{"formula": "amorphous SiO2 with a surface OH density of 4.1 nm⁻²", "case": "C atom (in CH3; bonded to 3 H, and to Si of the surface) of reacted AlMe3 (split into C2H6Al (on O) and CH3 (on Si)), adsorbed at an areal density of 0.69/nm²", "xc": "r2SCAN ΔSCF on r2SCAN+rVV10 geometries", "remark": "its lab check passed, but had no case like this; one small patch, and a learned potential made the glass; the surface is metastable, as it has a lower form; other products may be lower", "BE(C 1s) relative to E_vac of the surface prior to adsorption (single-line experimental calibration) [eV]": 290.57}